| compound | space group | case | method | remark | result |
|---|---|---|---|---|---|
| amorphous Ga-Zn oxide (Ga:Zn = 2:1) | - | Zn atom (bonded to 4 O at 1.93 to 2.11 Å), defect-free, quenched sample 8 | LAK on r2SCAN geometries | such values missed their lab check; a learned potential made the glass | electric quadrupole interaction constant C_Q(⁶⁷Zn) 20.7 MHz |
| gas-phase ion-pair formation e⁻ + BMe2(dmp) → BMe2⁻ + dmp⁺ (rearranged) + e⁻ | - | dmp: 3-dimethylaminopropyl | PBE0-D3(BJ)//ωB97X-D3(BJ) | not checked against measurements | thermochemical threshold at 0 K 9.89 eV |
| N,Cl-codoped polar orthorhombic ZrO2 (Pca2_1) with N on 1.56% and Cl on 1.56% of the anion sites | - | stress-free Zr32O62NCl cell, monodomain, 1 = long axis, 3 = polarization direction with fluorite as the nonpolar reference | r2SCAN+rVV10 | - | clamped-ion piezoelectric constant e33 0.64 C/m²; internal-strain part of the piezoelectric stress constant e33 -2.27 C/m²; elastic constant C33 without internal-strain relaxation 415 GPa |
| gaseous SbS | - | name: antimony monosulfide | binary-encounter-Bethe (BEB) theory on G0W0 levels//ωB97X-D3(BJ) | not checked against measurements | total electron impact ionisation cross-section at 50 eV 9.49 Å²; total electron impact ionisation cross-section at 70 eV 9.17 Å²; total electron impact ionisation cross-section at 100 eV 8.25 Å²; total electron impact ionisation cross-section at 200 eV 5.87 Å²; total electron impact ionisation cross-section at 500 eV 3.17 Å²; total electron impact ionisation cross-section at 1000 eV 1.85 Å² |
| 3C-SiC | F-43m | B on C's site, net spin 1 μB at charge 0 and 0 μB at charge -1 | HISS | such values missed their lab check | energy released on relaxing charge state 0 from the equilibrium geometry of charge state -1 to its own 0.46 eV; dimensionless Huang–Rhys coupling constant S for the defect relaxing in charge state 0 from its charge -1 geometry 6.3; ħω_eff, charge state q = 0, along the 0/-1 configuration coordinate 67 meV; energy released on relaxing charge state -1 from the equilibrium geometry of charge state 0 to its own 0.54 eV; dimensionless Huang–Rhys coupling constant S for the defect relaxing in charge state -1 from its charge 0 geometry 6.6; ħω_eff, charge state q = -1, along the 0/-1 configuration coordinate 77 meV |
| interstitial H near the interface of Al2O3 on In0.5Ga0.5As(110) | - | 0.1 Å into the amorphous Al2O3 from interface 2, the lower (110) face of In0.5Ga0.5As against Al2O3, bonded to 1 As at charge +1, bonded to 1 As at charge -1, Fermi level at the VBM of In0.5Ga0.5As, against H2 molecules | HISS | one site in one model; not checked against measurements | defect formation energy in charge state +1 -0.68 eV; defect formation energy in charge state 0 0.93 eV |
| m-zirconia | - | selenium-on-oxygen substitution, O site with 4 Zr ligands, mean bond length 2.21 Å, net spin moment 0 μB when the charge is +6 and 1 μB when it is +5, metastable geometry at charge +6 | hybrid DFT (HSE06) | it has rearranged away from the named sites; one charge is never the lowest (negative U); an unsure charge correction; the carrier changes its orbital on the way; one vibration describes it poorly; the host also self-traps holes; such barriers missed their lab check, and real ones can be far lower | classical thermal barrier for hole capture from the 1D configuration-coordinate model, starting charge state +5 0.35 eV; activation barrier for capture of a hole at charge +5, Marcus model 0.25 eV |
| monoclinic hafnium oxide | - | oxygen monovacancy adjacent to a barium-on-hafnium substitution, at the O site with 3 Hf neighbors (average distance 2.08 Å), spin moment 0 μB in the -2 charge state and 1 μB in the -3 charge state | hybrid DFT (HSE06) | - | offset ΔQ of the potential energy curve minima for charge states -2 and -3 2.14 amu^½ Å; largest atom displacement on changing charge state, -2/-3 0.11 angstrom |
| the gas-phase reaction Sr(C5Me5)2 + HF → Sr(C5Me5)F + C5Me5H | - | - | transition-state theory on r2SCAN-D4//PBE0-D3(BJ) | not checked against measurements; the saddle lies below the separated products; the reactants first form a complex; the barrier from the reactants' complex may be much higher; at the collision or kT/h limit | log10(k′/s⁻¹), with k′ the pseudo-first-order rate constant at 100 Pa co-reactant and 300 °C 6.9 |
| wurtzite AlN | P63mc | Ga on Al's site next to Li on Al's site, charge -1, spin 1/2, about Cs symmetry, nucleus: Al with 4 N at 1.87 to 1.91 Å, 1.88 Å from the atom with the most spin, mean of 2 alike | r2SCAN on HSE06 geometries | the isotropic part lacks core polarization | isotropic ²⁷Al HFCC -26.2 MHz; ²⁷Al anisotropic hyperfine constant b (A∥ = a + 2b) 0.78 MHz |
| alpha-alumina | - | gold-on-aluminum substitution, net magnetization 2 μB (q = 0), 1 μB (q = -1) | HISS | such values missed their lab check | energy released on relaxing charge state 0 from the equilibrium geometry of charge state -1 to its own 1.48 eV; dimensionless Huang–Rhys coupling constant S for the defect relaxing in charge state 0 from its charge -1 geometry 34; ħω_eff, charge state q = 0, along the 0/-1 configuration coordinate 35 meV; energy released on relaxing charge state -1 from the equilibrium geometry of charge state 0 to its own 1.56 eV; dimensionless Huang–Rhys coupling constant S for the defect relaxing in charge state -1 from its charge 0 geometry 39; ħω_eff, charge state q = -1, along the 0/-1 configuration coordinate 33 meV |
| formation of IrH(CH2CHCH2)(CH3O)(CO)3 from Ir(CH2CHCH2)(CO)3 and CH3OH by gas-phase oxidative addition | - | - | PBE0-D3(BJ)//ωB97X-D3(BJ) | the same calculation in ωB97M-V missed its lab check on activation energies | ΔH‡ (298 K, singlet path, vs. separated reactants) 192.6 kJ/mol |
| amorphous In-Ga oxide (In:Ga = 1:1) | - | In atom (bonded to 5 O; 3.56 Å from the defect) at an O vacancy (charge +2; the missing O was bonded to 1 In and 2 Ga; nearest metals Ga at 2.1 Å, In at 2.3 Å, Ga at 2.4 Å, Ga at 3.0 Å and In at 3.5 Å) | LAK on r2SCAN geometries | such values missed their lab check, which had only other elements; a learned potential made the glass | QCC C_Q for In-115 -240 MHz |
| CH2C(O)CCHC* + O* → CHC(O)CCHC* + OH* step on the (100) surface of Ir | - | - | optB88-vdW//rev-vdW-DF2 | not checked against measurements | reaction energy at infinite separation of the adsorbed species -0.41 eV |
| the aqueous oxidation of the Si-Ge bond of SiH-Ge at a corner of a ten-atom cage cut from silicon and capped with H, as on a (111) face, with Si elsewhere (a cluster model of SiGe) by peracetic acid | - | 3 further explicit waters, etchant at 1 mol/L, one-step oxidation | LC-ωPBE-D3(BJ)/SMD//B3LYP-D4 | this method missed its lab check; ωB97M-V's barriers for Ge and SiGe are far above those from measured etch rates | ΔG‡(25 °C, largest rise from reactants or any earlier minimum) 140.9 kJ/mol; log10 of the per-bond transition state theory rate in s⁻¹ at 25 °C in 1 M etchant -11.9 |
| bilayer of α-In2Se3-type Al2Te3 (fourfold side down) in AbBcA BcCaB stacking | - | stacking written from the bottom layer up, anion sites capitalized | r2SCAN+rVV10 | not checked against measurements; rough, as the gap is nearly or fully closed | VBM energy at 0.26 of the Γ→M path referenced to the vacuum level above -5.854 eV; layer 1 contribution to the VBM (layers counted from the bottom) 0.00 %; layer 2 contribution to the VBM (layers counted from the bottom) 100 %; E_C − E_vac (vacuum above, CBM at k = Γ + 0.96(M − Γ)) -5.798 eV; proportion of the conduction-band-edge state localised in layer 1 from the bottom 97 %; proportion of the conduction-band-edge state localised in layer 2 from the bottom 3 % |
| IGZO (InGaZnO4) | P2/m | indium monovacancy adjacent to a tungsten-on-indium substitution, Ga and Zn ordered in rows, charge -1, spin 1/2, on the In site with 6 O at a mean 2.19 Å and the In site with 6 O at a mean 2.19 Å, about C1 symmetry, nucleus: O with 1 W at 2.03 Å, 1 Zn at 2.03 Å and 2 In at 2.21 to 2.27 Å, 2.03 Å from the atom with the most spin | r2SCAN on HSE06 geometries | sensitive to the k-mesh; in a test radical the isotropic part was over 25% off the all-electron value | ¹⁷O Fermi contact term -7.70 MHz; electron–nuclear dipolar coupling constant T for ¹⁷O (A∥ = A_iso + 2T) -5.47 MHz |
| gas-phase dissociative electron attachment e⁻ + GeF(hmds) → Ge(hmds) + F⁻ | - | hmds: bis(trimethylsilyl)amido | B2GP-PLYP-D3(BJ)//ωB97X-D3(BJ) | not checked against measurements | thermochemical threshold at 0 K 2.18 eV |
| cobalt aluminide (CoAl) | Pm-3m | interstitial helium diffusion, p(He) = 1 bar, dilute-solution approximation, compound formation neglected | r2SCAN + harmonic transition-state theory | not checked against measurements; run without spin, though r2SCAN would give the crystal moments; the barrier differs much at the rougher settings that chose the path | log10 P (permeability in atoms/m/s, T = 100 °C) -67.4; log10 P (permeability in atoms/m/s, T = 400 °C) -29.8; log10 P (permeability in atoms/m/s, T = 800 °C) -12.4 |
| (101) surface of α-cristobalite SiO2 with 4.9 Q³ silanols/nm² | - | band of the O-H stretch of weakly hydrogen-bonded OH bonded to Si (4 modes per cell) at the reacting site before the step O-MoOCl3* + NH3 → O-MoOCl2(NH2)* + HCl (earlier: MoOCl4 binds at O-H and loses Cl as HCl), in-plane cell area of 1.6 nm² | r2SCAN+rVV10 | such values missed their lab check in r2SCAN+rVV10 | position of the band's lowest-lying mode in the harmonic approximation 3729 1/cm; ω_harm (highest mode of the band) 3792 1/cm; harmonic wavenumber for polarization perpendicular to the surface 3777 1/cm; harmonic IR band position for light polarized parallel to the surface 3746 1/cm |
| bare Rh(111) substrate | - | ordered monolayer of the phosphonic acid C11H25O3P (R-PO(OH)2 → RPO3H* + ½ H2, R = undecyl), surface density 4.6 molecules per nm², 2 in each cell | BEEF-vdW on rev-vdW-DF2 geometries | not checked against measurements | SAM formation energy per molecule vs the unfunctionalized surface and gas-phase precursor (negative if exothermic) -1.68 eV; work function Φ of the uncoated substrate 5.36 eV |
| α-gallium nitride | - | zinc-on-gallium substitution adjacent to an indium-on-gallium substitution, net magnetization 1 μB (q = 0), 0 μB (q = -1) | hybrid DFT (HSE06) | such energies were too low in their lab check | vertical emission energy for radiative electron capture at charge state 0 2.37 eV; vertical photoionization energy for hole emission from charge state 0 0.84 eV |
| A-type lanthanum oxide | - | zirconium-on-lanthanum substitution, charge 0, spin 1/2, about Cs symmetry, nucleus: La with 7 O at 2.37 to 2.95 Å, 3.57 Å from the atom with the most spin, mean of 2 alike | DD-PBE0 on HSE06 geometries | hardly checked against measurements for such a metal; this charge is never the stable one; the isotropic part lacks core polarization | isotropic hyperfine constant a_iso of ¹³⁹La -9.70 MHz; ¹³⁹La dipolar hyperfine term A_dip (A∥ = A_iso + 2A_dip) 4.80 MHz |
| cyclo[CH(SiH3)CHCHCHCH]* on Si-terminated HfSi(210) (b < c < a setting) | - | - | detailed balance with unit sticking on rev-vdW-DF2 | this method missed its lab check on binding energies | lg(k_des/s⁻¹) at T = 200 °C -1.8; lg(k_des/s⁻¹) at T = 300 °C 1.8; lg(k_des/s⁻¹) at T = 400 °C 4.2 |
| the transition state in the aqueous cleavage of the Si-Si bond of SiH2(SiH3)-SiH3 (a cluster model of silicon) by water | - | 1 further explicit water, in pure water, direct path with no adduct; at this point: Si-O forms, Si-Si breaks and H transfer | B3LYP-D4/C-PCM | - | interatomic distance r(Si-Si) for the bond to the departing group 3.071 angstrom; imaginary frequency (absolute value) 153 1/cm; d(Si–O) of the forming bond 1.769 angstrom; ∠(forming bond, bond to LG) 77 degrees |
| Si0.5Ge0.5(100)-(2×1), with one F on each dimer atom | - | etch step F2(g) → F (on a further Si) + F (on the site's own Si), with the surface's Ge-Si and Si-Ge parted (the first reaction of F2 near the Si-Si back bond of (*Ge)(*Si)SiF2; once the site has reacted with 1 F2), at a site with one Si that starts bonded to F at 1.59, F at 1.59, Si at 2.34 and Ge at 2.38 Å, 1.22 nm² cell | transition-state theory on RPBE//r2SCAN+rVV10 | r2SCAN+rVV10 missed its lab check on barriers; another bond may react more easily; one random arrangement of the alloy; the saddle may be that of another motion | log10 of the reaction rate per free site in s⁻¹ from the gas phase at 1 Torr and 25 °C -0.9; log10 of the reaction rate per free site in s⁻¹ from the gas phase at 1 Torr and 250 °C 1.0; log10 of the reaction rate per free site in s⁻¹ from the gas phase at 1 Torr and 600 °C 2.2 |
| RuH2(PF3)4(ads) → RuH2(PF3)3(ads) + PF3(ads) on the Al-terminated (100) surface of RuAl at a C2H5 precoverage of 4.3 nm⁻² | - | in-plane cell area 1.61 nm² | harmonic transition-state theory on RPBE//rev-vdW-DF2 | an adsorbed state may be short-lived; only a state on top of the layer, and a chemisorbed one may have been missed; the barrier may be too high, as the path starts above the reactants' lowest state; may be too fast, as any rise to the separated fragments isn't counted; the reactant is unbound in this method, so this means little | log10(k_f/s⁻¹) at 200 °C -24.7; log10(k_f/s⁻¹) at 300 °C -18.3; log10(k_f/s⁻¹) at 400 °C -13.7 |
| CHOH adsorbed on a Ru(0001) slab already carrying 3.1 Me-amd per nm² | - | 1.59 nm² cell, Me-amd: N,N'-dimethylacetamidinate | rev-vdW-DF2 | an adsorbed state may be short-lived | net Bader charge of the adsorbate -0.46 e; adsorption-induced work function change -0.03 eV; maximum harmonic vibrational wavenumber of the adsorbate 2831 1/cm |
| fluorinated rutile SnO2(110) (9.3 F/nm²) | - | ligand transfer F* + AlCl(CH3)2 → Cl* + AlF(CH3)2, which hands Cl to a top Sn atom (originally bonded to 5 O and 1 F), surface area of 1.29 nm² per cell | RPBE//r2SCAN+rVV10 | r2SCAN+rVV10 missed its lab check on barriers; a barrierless path may exist; a higher saddle may lie on the way; a lower path may exist; a structure isn't fully relaxed; its electronic state is in doubt; other bonds change too; sensitive to the slab's thickness; the path was followed in a higher electronic state; the saddle covers only part of the step | E_a from the initial state of the path 1.92 eV; apparent activation barrier relative to the separated reactants 0.19 eV |
| gas-phase dissociative ionization e⁻ + Co(CO)2(NO)(SMe2) → Co(CO)2(NO) + Me2S⁺ + 2 e⁻ | - | - | B2GP-PLYP-D3(BJ)//ωB97X-D3(BJ) | not checked against measurements | thermochemical threshold at 0 K 9.84 eV |
| H2(ads) → 2 H(ads) on Al-terminated Al3Ti(110), I precoverage 8.6 nm⁻² | - | in-plane cell area 1.4 nm² | rev-vdW-DF2 | this method missed its lab check on clean surfaces' barriers; the surface itself rearranges; the layer rearranges into a lower form than its reference; the layer has a lower arrangement that the search missed; counts from the reactant's rearranged layer; the top may be too high, as its layer is in a higher form than the reactant's; the search may have missed a lower arrangement of the layer; may include a further rebuilding of the surface; a lower path may have been missed; DFT didn't follow the whole path | E_TS − E_IS, with the adsorbed reactant as initial state 1.41 eV |
| zinc blende aluminum arsenide | - | aluminum monovacancy adjacent to a hafnium-on-aluminum substitution, at the global minimum of its migration energy profile | DFT (r2SCAN) | not checked against measurements | relaxation volume in charge state -2 with the Fermi level at the valence band maximum -7.5 Å^3; relaxation volume (charge state -2, electron reservoir at the CBM) -1.2 Å^3 |